Relaxed structures from a DFT study of perovskite SrHfO3 with 1 Ce for Hf in 8 formula units; stress-free

They can include metastable forms, forms that only their symmetry keeps from distorting, and reference structures, such as a clean host or a free molecule. Many lattices were held, and may come from another functional. Learned potentials proposed many of the starting structures, and made any amorphous part.

A crystal, started in the perovskite structure (CeHf7Sr8O24), relaxed in PBEsol with the lattice free:
{"group": "P-1", "cell": {"a": 8.184, "b": 8.197, "c": 8.201, "alpha": 90.55, "beta": 90.03, "gamma": 90.04}, "sites": [["Ce", "1h", 0.5, 0.5, 0.5], ["Hf", "1a", 0, 0, 0], ["Hf", "1b", 0, 0, 0.5], ["Hf", "1c", 0, 0.5, 0], ["Hf", "1d", 0.5, 0, 0], ["Hf", "1e", 0.5, 0.5, 0], ["Hf", "1f", 0.5, 0, 0.5], ["Hf", "1g", 0, 0.5, 0.5], ["O", "2i", 0.033, 0.9692, 0.2496], ["O", "2i", 0.0332, 0.2498, 0.0317], ["O", "2i", 0.0453, 0.7507, 0.5289], ["O", "2i", 0.0476, 0.4692, 0.7506], ["O", "2i", 0.2403, 0.4663, 0.4362], ["O", "2i", 0.2493, 0.5418, 0.0356], ["O", "2i", 0.2495, 0.0535, 0.5204], ["O", "2i", 0.2496, 0.9765, 0.9615], ["O", "2i", 0.4467, 0.7597, 0.5438], ["O", "2i", 0.4478, 0.4559, 0.7591], ["O", "2i", 0.4664, 0.9591, 0.2493], ["O", "2i", 0.4681, 0.2496, 0.0423], ["Sr", "2i", 0.2457, 0.7322, 0.7695], ["Sr", "2i", 0.246, 0.2333, 0.7705], ["Sr", "2i", 0.2462, 0.7415, 0.2682], ["Sr", "2i", 0.2473, 0.2265, 0.2553]]}

A crystal, started in the perovskite structure (CeHf7Sr8O24), relaxed in r2SCAN+rVV10 with the lattice free:
{"group": "P-1", "cell": {"a": 8.197, "b": 8.206, "c": 8.21, "alpha": 90.37, "beta": 90.05, "gamma": 90.01}, "sites": [["Ce", "1h", 0.5, 0.5, 0.5], ["Hf", "1a", 0, 0, 0], ["Hf", "1b", 0, 0, 0.5], ["Hf", "1c", 0, 0.5, 0], ["Hf", "1d", 0.5, 0, 0], ["Hf", "1e", 0.5, 0.5, 0], ["Hf", "1f", 0.5, 0, 0.5], ["Hf", "1g", 0, 0.5, 0.5], ["O", "2i", 0.0303, 0.971, 0.2496], ["O", "2i", 0.0305, 0.2497, 0.0299], ["O", "2i", 0.0443, 0.7507, 0.527], ["O", "2i", 0.0466, 0.4709, 0.7506], ["O", "2i", 0.2399, 0.466, 0.4384], ["O", "2i", 0.2493, 0.5381, 0.0363], ["O", "2i", 0.2494, 0.0514, 0.519], ["O", "2i", 0.2496, 0.9777, 0.9652], ["O", "2i", 0.4484, 0.7601, 0.544], ["O", "2i", 0.4492, 0.4559, 0.7596], ["O", "2i", 0.4692, 0.959, 0.2493], ["O", "2i", 0.471, 0.2495, 0.0423], ["Sr", "2i", 0.2455, 0.7344, 0.7688], ["Sr", "2i", 0.2455, 0.2339, 0.7684], ["Sr", "2i", 0.2463, 0.7425, 0.2659], ["Sr", "2i", 0.2474, 0.2284, 0.2538]]}

A crystal, started in the perovskite structure (CeHf7Sr8O24), relaxed in LDA with the lattice free:
{"group": "P-1", "cell": {"a": 8.111, "b": 8.128, "c": 8.132, "alpha": 90.61, "beta": 90.05, "gamma": 90.03}, "sites": [["Ce", "1h", 0.5, 0.5, 0.5], ["Hf", "1a", 0, 0, 0], ["Hf", "1b", 0, 0, 0.5], ["Hf", "1c", 0, 0.5, 0], ["Hf", "1d", 0.5, 0, 0], ["Hf", "1e", 0.5, 0.5, 0], ["Hf", "1f", 0.5, 0, 0.5], ["Hf", "1g", 0, 0.5, 0.5], ["O", "2i", 0.0344, 0.9674, 0.2496], ["O", "2i", 0.0347, 0.2498, 0.0334], ["O", "2i", 0.0465, 0.7507, 0.5306], ["O", "2i", 0.0489, 0.4675, 0.7505], ["O", "2i", 0.2401, 0.466, 0.4336], ["O", "2i", 0.2494, 0.5439, 0.0361], ["O", "2i", 0.2495, 0.0553, 0.5211], ["O", "2i", 0.2496, 0.9756, 0.9598], ["O", "2i", 0.4448, 0.7599, 0.5449], ["O", "2i", 0.4459, 0.4551, 0.7591], ["O", "2i", 0.4649, 0.9582, 0.2493], ["O", "2i", 0.4665, 0.2496, 0.0432], ["Sr", "2i", 0.2455, 0.7306, 0.7706], ["Sr", "2i", 0.2459, 0.2322, 0.772], ["Sr", "2i", 0.2462, 0.7408, 0.2696], ["Sr", "2i", 0.2474, 0.2249, 0.2559]]}
